DFT results

With r²SCAN, we obtain for Ca on Si's site in 3C-SiC (F-43m) a distance from the Ca atom to its nearest neighbour, C (charge +1) of 2.26 Å, a displacement of the Ca atom from the lattice site (charge +1) of 0.01 Å, a distance from the Ca atom to its nearest neighbour, C (charge 0) of 2.23 Å, a displacement of the Ca atom from the lattice site (charge 0) of 0.17 Å, a distance from the Ca atom to its nearest neighbour, C (charge -1) of 2.23 Å and a displacement of the Ca atom from the lattice site (charge -1) of 0.16 Å.